DFT results

tetragonal Mg5 Pt1 Zn4 (P4/mmm) by DFT (r2SCAN) (remark: doubtful) → density of states within about 0.4 eV of the Fermi level 0.250 states/eV per atom
monoclinic C8 Si5 W3 (Pm), point defect P(C) (site 7 of 8), 1/16 substitution by DFT (r2SCAN) → lattice constant a 5.820 Å, lattice constant b 3.158 Å, lattice constant c 10.22 Å, mean distance from the doped site to its 4 nearest neighbours 2.286 Å, change in volume per atom 3.362 %
half-Heusler TiRhSb (F-43m), (110) surface, 4.3 Å film by DFT (LDA) → ionization energy 4.54 eV
KTaO3 (Cmmm) by DFT (PBEsol) → calculated widest gap near the Fermi level 2.187 eV, calculated gap between filled and empty levels 2.187 eV; vs lab value: KTaO3 (Pm-3m): band gap 3.6 eV (n-type)
hexagonal B6 Mg1 Sc2 (P6/mmm), (10-10) surface plane, film thickness 18.6 Å by DFT (r2SCAN) → calculated band gap 0.00 eV
rhombohedral Hg4 O8 Sr1 Zn3 (R-3m) by DFT (PBEsol) → mean electron mass 0.38 m_e
Mo3Ru (Pm-3n), Cu substituting for Ru, 1 in 8 by DFT (r2SCAN) → lattice constant a 4.949 Å, mean distance from the doped site to its 12 nearest neighbours 2.740 Å, change in volume per atom -0.515 %
CaPtSn (P-62m) by DFT (r2SCAN) → density of states within about 0.2 eV of the Fermi level 0.389 states/eV per atom